Computed values

Crystal; Functional; net spin moment [μB/atom]; measured
3R-Co₇Gd₂; r2SCAN; 0.48; Co7Gd2 (phase not stated): saturation moment per atom 0.267 μB